Simulation summary

Mg2ZrRh4In (P4/mmm) by HSE06 hybrid DFT (remark: doubtful: it includes the strain energy of another functional's geometry) -> energy of formation -0.9 eV per atom
TiVSi2 (Pmn2_1) by r2SCAN meta-GGA -> energy of formation -0.6 eV per atom
Ca2HgZnTe4 (R3m) by GGA-PBEsol -> energy of formation -0.7 eV per atom
Ba4SbSe2Br (I4/mmm) by r2SCAN meta-GGA -> energy of formation -2.1 eV per atom
ScZrCoZn (P4mm) by r2SCAN meta-GGA -> energy of formation -0.4 eV per atom
ZnAlAsS (R3m) by PBEsol+D3(BJ) -> energy of formation -0.6 eV per atom
In2Ga4NP4As (P1) by WC (remark: doubtful: it includes the strain energy of another functional's geometry) -> energy of formation -0.3 eV per atom
InAl5As3P3 (P3m1) by SevenNet-l3i5 (machine-learned potential) -> energy of formation -0.5 eV per atom
LaPtIn3 (I4mm) by r2SCAN meta-GGA -> energy of formation -0.7 eV per atom
B2 PdAl (Pm-3m) by DFT-LDA -> energy of formation -0.9 eV per atom [experiment: PdAl (phase not stated): formation enthalpy = -180 kJ/mol, or -0.95 eV/atom]
MgIn2TiO6 (R3) by r2SCAN meta-GGA -> energy of formation -2.5 eV per atom
InGa2SbAs2 (Imm2) by AM05 (remark: doubtful: it includes the strain energy of another functional's geometry) -> energy of formation -0.2 eV per atom
TaMo2 (Fd-3m) by TPSS -> energy of formation 0.1 eV per atom
fluorite-type lanthanum dihydride (Fm-3m) by r2SCAN meta-GGA -> energy of formation -0.7 eV per atom [experiment: formation enthalpy = -49.6 kcal/mol (dissociation pressure)]
Ru2Ni4Al3Ge3 (I4/mmm) by HSE06 hybrid DFT -> energy of formation -0.5 eV per atom
ScYO3 (P21/m) by MACE-MPA-0 (machine-learned potential) -> energy of formation -3.5 eV per atom
CaZrIr2Al (I-4m2) by WC -> energy of formation -0.7 eV per atom
TiPdSi (F-43m) by r2SCAN meta-GGA -> energy of formation -0.7 eV per atom
In2Ti2O7 (C2/m) by GGA-PBEsol -> energy of formation -2.4 eV per atom
InGa3P2Sb2 (Amm2) by HSE06 hybrid DFT -> energy of formation -0.3 eV per atom
Cu2CdTiSTe3 (Cm) by r2SCAN meta-GGA -> energy of formation -0.5 eV per atom
Rb2SBr4 (I4/mmm) by r2SCAN meta-GGA -> energy of formation -1.2 eV per atom
MgHf3O4 (Pm-3m) by SCAN -> energy of formation -2.2 eV per atom
Lu2PdZnO6 (R-3) by WC -> energy of formation -2.1 eV per atom
YBiO3 (R3c) by r2SCAN meta-GGA -> energy of formation -2.5 eV per atom
Ta2CAs (R3m) by rVV10 -> energy of formation -0.4 eV per atom
Ba2RuTlO6 (Fm-3m) by MACE-MPA-0 (machine-learned potential) (remark: not the ground state) -> energy of formation -1.8 eV per atom
CdHgZn5O7 (R3m) by N12 (remark: doubtful: it includes the strain energy of another functional's geometry) -> energy of formation -1.2 eV per atom
Nb4GeC2Sb (P-6m2) by optB88-vdW -> energy of formation -0.5 eV per atom
Sn3S5Te (P3m1) by vdW-DF3-opt1 -> energy of formation -0.4 eV per atom
Li2Ga2SeS3 (C2) by WC -> energy of formation -1.0 eV per atom
V5Cu (Cmmm) by r2SCAN+SOC -> energy of formation 0.1 eV per atom